r²SCAN ΔSCF predicts that a Ca–F defect pair (Ca_Zr–F_O) in monoclinic ZrO2 (P2_1/c) (charge -1, on the O site with 3 Zr at 2.05 to 2.16 Å, atom: Ca with 6 O at 2.20 to 2.39 Å and 1 F at 2.24 Å, part of the defect) (remark: such values missed their lab check, which had only other elements) has a Ca 2p core-level binding energy shift relative to substitutional Ca on the Zr site in charge state -2 of 0.45 eV, an initial-state term of ΔEB(Ca 2p) (reference: Ca on the Zr site, defect charge -2) of 0.40 eV and a final-state screening term in ΔEB(Ca 2p) relative to Ca_Zr(q = -2) of 0.05 eV.